First-principles data

At the PBE0-D3(BJ)/SMD//B3LYP-D4 level, the cleavage of the Si–O bond by aqueous HF2⁻ in the Si(OH)2F-OSi(OH)3 cluster model of SiO2 (3 additional explicit H₂O, etchant at 1 mol L⁻¹, associative reaction path) (remark: this method missed its lab check) shows a Gibbs energy of the reactant complex relative to the separated reactants (25 °C) of -14.9 kJ/mol, a Gibbs energy of the first transition state relative to the separated reactants (Si-F forms and H transfer, 25 °C) of 17.4 kJ/mol, a Gibbs energy of the first intermediate relative to the separated reactants (adduct, 25 °C) of -1.0 kJ/mol, a Gibbs energy of the second intermediate relative to the separated reactants (adduct, 25 °C) of 22.3 kJ/mol, a Gibbs energy of the third transition state relative to the separated reactants (Si-O breaks, 25 °C) of 34.3 kJ/mol and a Gibbs energy of the product complex relative to the separated reactants (25 °C) of -11.7 kJ/mol.

According to LC-ωPBE-D3(BJ)/SMD//B3LYP-D4, the splitting of the SiHF-Si bond by HF2⁻ at a (100)-type edge atom of a water-solvated ten-atom silicon cage with dangling bonds saturated by hydrogen (3 additional explicit H₂O, etchant at 1 mol L⁻¹, associative reaction path) (remark: this method missed its lab check) has a Gibbs energy of the reactant complex relative to the separated reactants (25 °C) of 24.9 kJ/mol, a Gibbs energy of the intermediate relative to the separated reactants (adduct, 25 °C) of 17.1 kJ/mol, a Gibbs energy of the second transition state relative to the separated reactants (Si-F forms, Si-Si breaks and 2 H transfers, 25 °C) of 90.6 kJ/mol and a Gibbs energy of the product complex relative to the separated reactants (25 °C) of -69.7 kJ/mol.

At the DLPNO-CCSD(T)/CBS//B3LYP-D4 plus ωB97M-V/SMD solvation level, Si–Si bond breaking by F⁻ attack on Si(OH)3-SiH3 in water (cluster model for Si) (2 additional explicit H₂O, etchant at 1 mol L⁻¹, associative reaction path) (remark: this method missed its lab check) shows a Gibbs energy of the reactant complex relative to the separated reactants (25 °C) of 1.2 kJ/mol, a Gibbs energy of the first transition state relative to the separated reactants (Si-F forms, 25 °C) of 30.2 kJ/mol, a Gibbs energy of the first intermediate relative to the separated reactants (adduct, 25 °C) of 11.6 kJ/mol, a Gibbs energy of the second transition state relative to the separated reactants (Si-Si breaks, 25 °C) of 40.7 kJ/mol, a Gibbs energy of the second intermediate relative to the separated reactants (with the bond broken and a new group on the center, 25 °C) of 7.5 kJ/mol and a Gibbs energy of the third transition state relative to the separated reactants (H transfer, 25 °C) of 12.4 kJ/mol.

According to LC-ωPBE-D3(BJ)/SMD//B3LYP-D4, HF attack on SiF3-OB(OH)3⁻, a cluster representing borosilicate glass, with Si–O bond breaking in aqueous medium (3 additional explicit H₂O, etchant at 1 mol L⁻¹, associative reaction path) (remark: this method missed its lab check) has a Gibbs energy of the reactant complex relative to the separated reactants (25 °C) of 7.6 kJ/mol, a Gibbs energy of the first transition state relative to the separated reactants (Si-F forms, 25 °C) of 22.1 kJ/mol, a Gibbs energy of the first intermediate relative to the separated reactants (adduct, 25 °C) of -15.7 kJ/mol, a Gibbs energy of the second transition state relative to the separated reactants (H transfer, 25 °C) of 4.3 kJ/mol, a Gibbs energy of the second intermediate relative to the separated reactants (adduct, 25 °C) of 0.8 kJ/mol and a Gibbs energy of the third transition state relative to the separated reactants (Si-O forms, 25 °C) of 11.4 kJ/mol.

According to LC-ωPBE-D3(BJ)/SMD//B3LYP-D4, the wet-etch step in which aqueous HF2⁻ breaks the Si-H bond of SiGe (modeled as the cluster Si(GeH3)2F-H) (3 additional explicit H₂O, etchant at 1 mol L⁻¹, associative reaction path) (remark: this method missed its lab check) has a Gibbs energy of the reactant complex relative to the separated reactants (25 °C) of 25.0 kJ/mol, a Gibbs energy of the first intermediate relative to the separated reactants (adduct, 25 °C) of 17.7 kJ/mol, a Gibbs energy of the second transition state relative to the separated reactants (Si-F forms and H transfer, 25 °C) of 70.0 kJ/mol, a Gibbs energy of the second intermediate relative to the separated reactants (adduct, 25 °C) of 65.2 kJ/mol, a Gibbs energy of the third transition state relative to the separated reactants (Si-H breaks and H transfer, 25 °C) of 75.3 kJ/mol and a Gibbs energy of the product complex relative to the separated reactants (25 °C) of -76.9 kJ/mol.

According to LC-ωPBE-D3(BJ)/SMD//B3LYP-D4, Si–Si bond scission by HF2⁻ in water for the silicon model cluster Si(OH)3–SiH3 (4 additional explicit H₂O, etchant at 1 mol L⁻¹, associative reaction path) (remark: this method missed its lab check) has a Gibbs energy of the reactant complex relative to the separated reactants (25 °C) of 10.7 kJ/mol, a Gibbs energy of the first transition state relative to the separated reactants (Si-F forms, 25 °C) of 46.6 kJ/mol, a Gibbs energy of the intermediate relative to the separated reactants (adduct, 25 °C) of 26.4 kJ/mol, a Gibbs energy of the second transition state relative to the separated reactants (Si-Si breaks and 3 H transfers, 25 °C) of 72.2 kJ/mol and a Gibbs energy of the product complex relative to the separated reactants (25 °C) of -98.2 kJ/mol.

At the LC-ωPBE-D3(BJ)/SMD//B3LYP-D4 level, acetic acid-induced W–O scission in WO2(OH)-OWO2OH (a cluster mimicking WO3) in aqueous medium (3 added explicit waters, c(etchant) = 1 mol/L, via initial addition of the new group to the metal) (remark: this method missed its lab check; includes the metal's uptake of water; the metal may hold too few waters; forms with a further bridge, which can be much lower, were left out) shows a Gibbs energy of the reactant complex relative to the separated reactants (25 °C) of -36.0 kJ/mol, a Gibbs energy of the first transition state relative to the separated reactants (W-O forms, 25 °C) of 2.2 kJ/mol, a Gibbs energy of the first intermediate relative to the separated reactants (with the bond whole and a new group other than water on the metal, 25 °C) of -30.1 kJ/mol, a Gibbs energy of the second transition state relative to the separated reactants (H transfer, 25 °C) of -9.1 kJ/mol, a Gibbs energy of the second intermediate relative to the separated reactants (with the bond whole and a new group other than water on the metal, 25 °C) of -10.3 kJ/mol and a Gibbs energy of the product complex relative to the separated reactants (25 °C) of 7.7 kJ/mol.

At the LC-ωPBE-D3(BJ)/SMD//B3LYP-D4 level, the aqueous wet-etch step in which two HF together break the Si-O bond of the SiO2 model Si(OH)2F-OSiH3 (associative route in 1 M pre-associated etchant with 3 extra explicit solvent waters) (remark: this method missed its lab check) shows a Gibbs energy of the reactant complex relative to the separated reactants (25 °C) of 19.3 kJ/mol, a Gibbs energy of the first transition state relative to the separated reactants (Si-F forms and 4 H transfers, 25 °C) of 47.5 kJ/mol, a Gibbs energy of the first intermediate relative to the separated reactants (adduct, 25 °C) of 21.9 kJ/mol, a Gibbs energy of the second transition state relative to the separated reactants (2 H transfers, 25 °C) of 22.2 kJ/mol, a Gibbs energy of the second intermediate relative to the separated reactants (adduct, 25 °C) of 24.8 kJ/mol and a Gibbs energy of the third transition state relative to the separated reactants (Si-O breaks and H transfer, 25 °C) of 52.2 kJ/mol.

According to r2SCAN-D4/SMD//B3LYP-D4, the cleavage of the Al–N bond by aqueous OH⁻ in the Al(OH)2(H2O)-NHAl(OH)2(H2O) cluster model of AlN (hydrolysis in 1 M etchant with 3 extra explicit solvent waters) (remark: this method missed its lab check; includes the metal's uptake of water; the metal may hold too few waters; forms with a further bridge, which can be much lower, were left out) has a Gibbs energy of the reactant complex relative to the separated reactants (25 °C) of -56.5 kJ/mol, a Gibbs energy of the transition state relative to the separated reactants (Al-N breaks, 25 °C) of -10.5 kJ/mol and a Gibbs energy of the product complex relative to the separated reactants (25 °C) of -88.1 kJ/mol.

According to PBE0-D3(BJ)/SMD//B3LYP-D4, Si–N scission by H2O (aq, H3PO4-assisted) at corner Si(NH2)-NH of cage Si4(NH)6 (Si3N4 cluster model, H at other corners) (3 additional explicit H₂O, etchant at 1 mol L⁻¹, associative reaction path) (remark: this method missed its lab check) has a Gibbs energy of the reactant complex relative to the separated reactants (25 °C) of -18.6 kJ/mol, a Gibbs energy of the first transition state relative to the separated reactants (Si-O forms, 25 °C) of 1.6 kJ/mol, a Gibbs energy of the intermediate relative to the separated reactants (adduct, 25 °C) of -13.4 kJ/mol, a Gibbs energy of the second transition state relative to the separated reactants (Si-N breaks and H transfer, 25 °C) of -9.3 kJ/mol and a Gibbs energy of the product complex relative to the separated reactants (25 °C) of -112.2 kJ/mol.

According to LC-ωPBE-D3(BJ)/SMD//B3LYP-D4, the aqueous cleavage of the Ge-Ge bond of GeH(SiH3)2-GeH3 (a cluster model of SiGe) by water (3 further explicit waters, in pure water, direct path with no adduct) (remark: this method missed its lab check) has a Gibbs energy of the reactant complex relative to the separated reactants (25 °C) of 18.7 kJ/mol, a Gibbs energy of the first transition state relative to the separated reactants (Ge-O forms and Ge-Ge breaks, 25 °C) of 205.4 kJ/mol, a Gibbs energy of the intermediate relative to the separated reactants (with the bond broken and a new group on the center, 25 °C) of 187.3 kJ/mol and a Gibbs energy of the product complex relative to the separated reactants (25 °C) of 49.5 kJ/mol.

According to ωB97M-V/C-PCM//B3LYP-D4, the cleavage of the Ge–Si bond by aqueous F⁻ in the GeH(SiH3)2-SiH3 cluster model of SiGe (direct mechanism with no adduct intermediate, 3 additional explicit waters, etchant concentration 1 mol/L) (remark: this method missed its lab check) has a Gibbs energy of the reactant complex relative to the separated reactants (25 °C) of 44.3 kJ/mol, a Gibbs energy of the first transition state relative to the separated reactants (Ge-F forms, Ge-O forms and Ge-Si breaks, 25 °C) of 175.6 kJ/mol, a Gibbs energy of the intermediate relative to the separated reactants (with the bond broken and a new group on the center, 25 °C) of 167.4 kJ/mol, a Gibbs energy of the second transition state relative to the separated reactants (H transfer, 25 °C) of 171.0 kJ/mol and a Gibbs energy of the product complex relative to the separated reactants (25 °C) of 60.2 kJ/mol.

At the LC-ωPBE-D3(BJ)/SMD//B3LYP-D4 level, the aqueous-phase reaction of H3PO4 with the cyclic silicon nitride cluster Si(OH)2NH(SiH2NH)3 that breaks the Si–N bond of Si(OH)2-NH (3 additional explicit H₂O, etchant at 1 mol L⁻¹, associative reaction path) (remark: this method missed its lab check) shows a Gibbs energy of the reactant complex relative to the separated reactants (25 °C) of 14.5 kJ/mol, a Gibbs energy of the first transition state relative to the separated reactants (Si-O forms, 25 °C) of 35.0 kJ/mol, a Gibbs energy of the intermediate relative to the separated reactants (adduct, 25 °C) of 2.6 kJ/mol, a Gibbs energy of the second transition state relative to the separated reactants (Si-N breaks, 25 °C) of 24.3 kJ/mol and a Gibbs energy of the product complex relative to the separated reactants (25 °C) of -40.1 kJ/mol.

At the ωB97M-V/C-PCM//B3LYP-D4 level, the aqueous cleavage of the Si-Si bond of Si(OSiH3)(SiH3)2-SiH3 (a cluster model of silicon under its native oxide) by F⁻ (3 additional explicit H₂O, etchant at 1 mol L⁻¹, associative reaction path) (remark: this method missed its lab check) shows a Gibbs energy of the reactant complex relative to the separated reactants (25 °C) of 23.0 kJ/mol, a Gibbs energy of the first transition state relative to the separated reactants (Si-F forms, 25 °C) of 47.2 kJ/mol, a Gibbs energy of the first intermediate relative to the separated reactants (adduct, 25 °C) of 30.8 kJ/mol, a Gibbs energy of the second intermediate relative to the separated reactants (with the bond broken and a new group on the center, 25 °C) of 56.8 kJ/mol, a Gibbs energy of the third transition state relative to the separated reactants (2 H transfers, 25 °C) of 83.5 kJ/mol and a Gibbs energy of the product complex relative to the separated reactants (25 °C) of -64.7 kJ/mol.

At the r2SCAN-D4/SMD//B3LYP-D4 level, the aqueous cleavage of the Si-H bond of SiH(SiH3)2-H (a cluster model of silicon) by water (helped by ethylenediamine) (3 additional explicit H₂O, etchant at 1 mol L⁻¹, associative reaction path) (remark: this method missed its lab check) shows a Gibbs energy of the reactant complex relative to the separated reactants (25 °C) of 29.4 kJ/mol, a Gibbs energy of the first transition state relative to the separated reactants (Si-O forms, 25 °C) of 64.2 kJ/mol, a Gibbs energy of the intermediate relative to the separated reactants (adduct, 25 °C) of 56.7 kJ/mol, a Gibbs energy of the second transition state relative to the separated reactants (Si-H breaks and H transfer, 25 °C) of 67.9 kJ/mol and a Gibbs energy of the product complex relative to the separated reactants (25 °C) of -41.6 kJ/mol.

At the ωB97M-V/C-PCM//B3LYP-D4 level, aqueous-phase scission of the silicon–oxygen bond in Si(OSiH3)2F-OSiH3 (a molecular model for SiO2) by NH3 (3 additional explicit H₂O, etchant at 1 mol L⁻¹, associative reaction path) (remark: this method missed its lab check) shows a Gibbs energy of the reactant complex relative to the separated reactants (25 °C) of 33.9 kJ/mol, a Gibbs energy of the first transition state relative to the separated reactants (Si-N forms, 25 °C) of 64.2 kJ/mol, a Gibbs energy of the first intermediate relative to the separated reactants (adduct, 25 °C) of 31.6 kJ/mol, a Gibbs energy of the second transition state relative to the separated reactants (Si-O forms, 25 °C) of 66.6 kJ/mol, a Gibbs energy of the second intermediate relative to the separated reactants (adduct, 25 °C) of 50.4 kJ/mol and a Gibbs energy of the third transition state relative to the separated reactants (3 H transfers, 25 °C) of 86.0 kJ/mol.

According to ωB97M-V/C-PCM//B3LYP-D4, Si–Sn bond oxidation in Si(OH)3-SnH3 (SiGeSn model cluster) by aqueous HO2⁻ (3 extra explicit H2O, [etchant] = 1 M, multistep oxidation pathway) (remark: this method missed its lab check) has a Gibbs energy of the reactant complex relative to the separated reactants (25 °C) of -26.4 kJ/mol, a Gibbs energy of the first transition state relative to the separated reactants (Si-O forms, 25 °C) of 10.1 kJ/mol, a Gibbs energy of the intermediate relative to the separated reactants (adduct, 25 °C) of -21.2 kJ/mol and a Gibbs energy of the product complex relative to the separated reactants (25 °C) of -464.6 kJ/mol.

At the LC-ωPBE-D3(BJ)/SMD//B3LYP-D4 level, aqueous Si–N bond cleavage in Si(OH)3-N(SiH3)2 (Si3N4 cluster model) by H2O with the assistance of H2SO4 (associative route in 1 M pre-associated etchant with 3 extra explicit solvent waters) (remark: this method missed its lab check) shows a Gibbs energy of the reactant complex relative to the separated reactants (25 °C) of 16.6 kJ/mol, a Gibbs energy of the first transition state relative to the separated reactants (Si-O forms, 25 °C) of 51.7 kJ/mol, a Gibbs energy of the first intermediate relative to the separated reactants (adduct, 25 °C) of 37.1 kJ/mol, a Gibbs energy of the second transition state relative to the separated reactants (H transfer, 25 °C) of 44.4 kJ/mol, a Gibbs energy of the second intermediate relative to the separated reactants (adduct, 25 °C) of 46.5 kJ/mol and a Gibbs energy of the third transition state relative to the separated reactants (Si-N breaks, 25 °C) of 50.7 kJ/mol.

According to LC-ωPBE-D3(BJ)/SMD//B3LYP-D4, the aqueous cleavage of the B-O bond of [B(OH)3-OSiH3]⁻ (a cluster model of borosilicate glass) by H3PO4 (3 extra explicit H2O, [etchant] = 1 M, dissociative mechanism) (remark: this method missed its lab check) has a Gibbs energy of the reactant complex relative to the separated reactants (25 °C) of -12.1 kJ/mol, a Gibbs energy of the first transition state relative to the separated reactants (B-O breaks, 25 °C) of 8.3 kJ/mol, a Gibbs energy of the intermediate relative to the separated reactants (with the bond broken and nothing in its place, 25 °C) of -33.3 kJ/mol, a Gibbs energy of the second transition state relative to the separated reactants (B-O forms, 25 °C) of 5.3 kJ/mol and a Gibbs energy of the product complex relative to the separated reactants (25 °C) of -7.4 kJ/mol.

According to ωB97M-V/C-PCM//B3LYP-D4, Si–N bond cleavage in the silicon oxynitride cluster model Si(OSiH3)2(NH2)-NHSiH3 by HF2⁻ in aqueous solution (3 additional explicit H₂O, etchant at 1 mol L⁻¹, associative reaction path) (remark: this method missed its lab check) has a Gibbs energy of the reactant complex relative to the separated reactants (25 °C) of 47.7 kJ/mol, a Gibbs energy of the first transition state relative to the separated reactants (Si-F forms, 25 °C) of 56.2 kJ/mol, a Gibbs energy of the first intermediate relative to the separated reactants (adduct, 25 °C) of -11.0 kJ/mol, a Gibbs energy of the second transition state relative to the separated reactants (Si-F forms, 25 °C) of 25.0 kJ/mol, a Gibbs energy of the second intermediate relative to the separated reactants (adduct, 25 °C) of -17.4 kJ/mol and a Gibbs energy of the third transition state relative to the separated reactants (H transfer, 25 °C) of 10.5 kJ/mol.

At the LC-ωPBE-D3(BJ)/SMD//B3LYP-D4 level, the reaction Si(OH)3-OZr(OH)3 + OH⁻ (aqueous Si–O cleavage, Zr silicate cluster model) (3 additional explicit H₂O, etchant at 1 mol L⁻¹, associative reaction path) (remark: this method missed its lab check; includes the metal's uptake of water; the metal may hold too few waters; forms with a further bridge, which can be much lower, were left out) shows a Gibbs energy of the reactant complex relative to the separated reactants (25 °C) of -63.1 kJ/mol, a Gibbs energy of the first transition state relative to the separated reactants (Si-O forms, 25 °C) of 14.2 kJ/mol, a Gibbs energy of the first intermediate relative to the separated reactants (adduct, 25 °C) of 4.1 kJ/mol, a Gibbs energy of the second intermediate relative to the separated reactants (adduct, 25 °C) of -22.0 kJ/mol, a Gibbs energy of the third transition state relative to the separated reactants (Si-O breaks, 25 °C) of -4.2 kJ/mol and a Gibbs energy of the product complex relative to the separated reactants (25 °C) of -44.6 kJ/mol.

At the LC-ωPBE-D3(BJ)/SMD//B3LYP-D4 level, aqueous-phase acidic hydrolysis of the silicon–nitrogen bond by H3O⁺ in silicon nitride modeled as the Si(NH2)2F-NHSiH3 cluster (2 additional explicit H₂O, etchant at 1 mol L⁻¹, associative reaction path) (remark: this method missed its lab check) shows a Gibbs energy of the reactant complex relative to the separated reactants (25 °C) of -15.0 kJ/mol, a Gibbs energy of the first transition state relative to the separated reactants (Si-O forms, 25 °C) of -4.9 kJ/mol, a Gibbs energy of the first intermediate relative to the separated reactants (adduct, 25 °C) of -24.7 kJ/mol, a Gibbs energy of the second transition state relative to the separated reactants (3 H transfers, 25 °C) of -15.8 kJ/mol, a Gibbs energy of the second intermediate relative to the separated reactants (adduct, 25 °C) of -83.2 kJ/mol and a Gibbs energy of the third transition state relative to the separated reactants (Si-O forms, 25 °C) of -58.4 kJ/mol.

At the ωB97M-V/C-PCM//B3LYP-D4 level, the cleavage of the Si–H bond in the SiH(SiH3)2–H cluster model of silicon by F⁻ in aqueous solution (2 additional explicit H₂O, etchant at 1 mol L⁻¹, associative reaction path) (remark: this method missed its lab check) shows a Gibbs energy of the reactant complex relative to the separated reactants (25 °C) of 29.9 kJ/mol, a Gibbs energy of the first transition state relative to the separated reactants (Si-F forms, 25 °C) of 46.2 kJ/mol, a Gibbs energy of the intermediate relative to the separated reactants (adduct, 25 °C) of 36.6 kJ/mol, a Gibbs energy of the second transition state relative to the separated reactants (Si-H breaks and H transfer, 25 °C) of 115.3 kJ/mol and a Gibbs energy of the product complex relative to the separated reactants (25 °C) of -20.1 kJ/mol.

At the r2SCAN-D4/SMD//B3LYP-D4 level, the reaction Al(OH)2(H2O)-OAl(OH)2(H2O) + HO2⁻ (aq, Al-O cleavage, anion O-O bond kept, Al2O3 cluster model) (3 added explicit waters, c(etchant) = 1 mol/L, via initial addition of the new group to the metal) (remark: this method missed its lab check; includes the metal's uptake of water; the metal may hold too few waters; forms with a further bridge, which can be much lower, were left out) shows a Gibbs energy of the reactant complex relative to the separated reactants (25 °C) of -63.3 kJ/mol, a Gibbs energy of the first intermediate relative to the separated reactants (with the bond whole and a new group other than water on the metal, 25 °C) of -32.4 kJ/mol, a Gibbs energy of the second intermediate relative to the separated reactants (with the bond whole and a new group other than water on the metal, 25 °C) of -51.5 kJ/mol, a Gibbs energy of the third transition state relative to the separated reactants (3 H transfers, 25 °C) of -33.5 kJ/mol, a Gibbs energy of the third intermediate relative to the separated reactants (with the bond whole and a new group other than water on the metal, 25 °C) of -60.7 kJ/mol and a Gibbs energy of the fourth transition state relative to the separated reactants (Al-O breaks, 25 °C) of -16.8 kJ/mol.